When KYbSiS4 (P2_1, #4) is calculated with revTPSS, the spin moment at the Yb site is 0.65 Bohr magnetons.